{"compound": "L10 NiPt(001) surface", "method": "r²SCAN", "surface energy [J/m2]": 2.4}
{"compound": "monoclinic Mg35Mn4GeO40", "space_group": "C2/m, monoclinic", "method": "r2SCAN+U", "volume [Å³/atom]": 10}
{"compound": "orthorhombic Ag4Cd2Al3", "space_group": "Amm2, orthorhombic", "method": "r²SCAN", "volume [Å³/atom]": 18}
{"compound": "monoclinic BeInAlSiN4", "space_group": "Pc, monoclinic", "system": "hydrogen interstitial", "method": "r²SCAN", "volume that one added H atom takes up [Å³]": 10.1, "change of the cell's net moment with one H atom added [μB]": 0.00}
{"compound": "tetragonal Dy3O4I", "space_group": "P4/mmm, tetragonal", "method": "r²SCAN", "remark": "4f levels left out", "calculated least direct gap [eV]": 2.15}
{"compound": "AlSF", "space_group": "P-6m2", "method": "r²SCAN", "volume [Å³/atom]": 17}
{"compound": "triclinic NaY8Mn7O24", "space_group": "P-1, triclinic", "method": "r2SCAN+U", "formation energy [eV/atom]": -3.0}
{"compound": "rhombohedral Ba3SrTh4O12", "space_group": "R3c, rhombohedral", "method": "r²SCAN", "calculated band gap [eV]": 4.3}
{"compound": "orthorhombic Li3VO4", "space_group": "Pmn2_1, orthorhombic", "system": "neutral oxygen vacancy, under oxygen-rich conditions", "method": "r²SCAN", "formation energy [eV]": 5.7}
{"compound": "monoclinic MgAl3SnN5(100) surface", "space_group": "P2_1, monoclinic", "method": "r²SCAN", "ionization energy [eV]": 5.4}
{"compound": "monoclinic NaLu2CuSe4", "space_group": "P2/m, monoclinic", "method": "r2SCAN+rVV10", "formation energy [eV/atom]": -1.6}
{"compound": "orthorhombic NaZr2N3", "space_group": "Immm, orthorhombic", "method": "a learned potential, on a structure that the potential relaxed and DFT didn't", "volume by a learned potential, on a structure that it relaxed and DFT didn't [Å³ per atom]": 12.17, "formation energy by a learned potential, on a structure that it relaxed and DFT didn't [eV per atom]": -1.458, "energy above rivals by a learned potential, on a structure that it relaxed and DFT didn't [meV per atom]": 40}
{"compound": "VCrP", "space_group": "Pnma", "system": "(112) surface", "method": "r2SCAN+rVV10", "surface energy [J/m2]": 2.1}
{"compound": "rhombohedral SrMo2O7", "space_group": "R-3m, rhombohedral", "method": "r²SCAN", "bulk modulus [GPa]": 35}
{"compound": "tetragonal Rb2SrTa2O7", "space_group": "I4/mmm, tetragonal", "method": "r²SCAN", "bulk modulus [GPa]": 97}
{"compound": "rhombohedral ScPt3", "space_group": "R-3m, rhombohedral", "method": "r²SCAN", "density [g/cm³]": 16.54, "energy above competing phases [meV/atom]": 36, "cohesive energy [eV/atom]": 6.35, "states at Fermi level [per eV per atom]": 0.82}
{"compound": "orthorhombic MgAlSbTe", "space_group": "Pmn2_1, orthorhombic", "method": "r2SCAN+rVV10", "volume [Å³/atom]": 31}
{"compound": "orthorhombic YFe2O5", "space_group": "Cmc2_1, orthorhombic", "method": "r2SCAN+U", "energy of a vacancy of O in a face [eV]": 0.90}
{"compound": "rhombohedral K3LiCaCl6", "space_group": "R-3c, rhombohedral", "method": "HSE", "calculated band gap [eV]": 6.7}
{"compound": "monoclinic FeAl(PO4)2", "space_group": "C2, monoclinic", "method": "r2SCAN+U", "density [g/cm³]": 2.50, "energy above competing phases [meV/atom]": 18}
{"compound": "Sc2Hf3Co3Cu2Sn2Sb3", "space_group": "Imm2", "method": "r2SCANh", "net magnetic moment [μB/atom]": 0.0}
{"compound": "triclinic Lu3As5O12", "space_group": "P1, triclinic", "method": "HSE", "net magnetic moment [μB/atom]": 0.0}
{"compound": "Y2Cu8InSn", "space_group": "P-4m2", "system": "(112) surface", "method": "r²SCAN", "surface energy [J/m2]": 1.3}
{"compound": "rhombohedral Ni4In2RhRuO12", "space_group": "R3, rhombohedral", "method": "r²SCAN", "volume [Å³/atom]": 11}
{"compound": "orthorhombic La2Se3(100) surface", "space_group": "Pnma, orthorhombic", "system": "slab: large", "method": "the study of adsorption in HSE06 (starting from r2SCAN+rVV10's structures)", "adsorption energy of CO by HSE06 [eV]": -0.31}
{"compound": "Nd2O3", "space_group": "P-3m1", "system": "(10-11) surface", "method": "r²SCAN", "surface energy [J/m2]": 1.2}
{"compound": "trigonal PtTi2O6", "space_group": "P-31m, trigonal", "method": "HSE", "calculated band gap [eV]": 1.7}
{"compound": "trigonal HfZrSe4", "space_group": "P-3m1, trigonal", "method": "r2SCAN+rVV10", "shear modulus [GPa]": 24, "Young's modulus [GPa]": 59}
{"compound": "orthorhombic Y4O3N2", "space_group": "Cmcm, orthorhombic", "method": "r²SCAN", "formation energy [eV/atom]": -2.9}
{"compound": "Ca3Al2Ti3O12", "space_group": "Ia-3d", "method": "GGA-PBEsol", "bulk modulus [GPa]": 134}
{"compound": "tetragonal CsRbLa2Th2Ti2O12", "space_group": "P4mm, tetragonal", "method": "r²SCAN", "net magnetic moment [μB/atom]": 0.0}
{"compound": "rhombohedral LiScZr2N4", "space_group": "R-3m, rhombohedral", "method": "r²SCAN", "net magnetic moment [μB/atom]": 0.0}